Calculated properties

We ran hybrid DFT (HSE06) on chalcostibite CuSbS2 (No. 62) ((001)-plane biaxial strain: -1.5%) and found that its calculated smallest direct gap is 1.753 eV. In experiments on unstrained CuSbS2 (Pnma), the smallest direct gap is 1.6 eV (300 K, optical absorption).

We ran r2SCAN+rVV10 on HgPb3STe3 (R3m) and found that its E_f is -0.2 eV atom⁻¹.